When the reaction N-H* + Hf(NMe2)4 → N-Hf(NMe2)3* + HNMe2 (Hf(NMe2)4 = tetrakis(dimethylamido)hafnium) at a full inhibitor layer of pivalic acid (bound by tBuCOOH + NH2* → C5H9O2* + NH3; 3.4 per nm²), less one molecule per cell, on amorphous Si3N4 film surface with NH2 and NH site densities of 4.3 and 4.3 nm⁻², respectively (supercell area 1.16 nm², p_gas = 10 Pa) is calculated with transition-state theory on r2SCAN+rVV10 (remark: not checked against measurements; its edge-sharing tetrahedra may be unusually reactive; one patch of a glass that a learned potential made; the slab has a lower form; with estimated vibrations), the log10 of the net rate per site in s⁻¹ at 150 °C, ignoring competing reactions is -27.6, the log10 of the net rate per site in s⁻¹ at 250 °C, ignoring competing reactions is -23.6 and the log10 of the net rate per site in s⁻¹ at 350 °C, ignoring competing reactions is -20.9.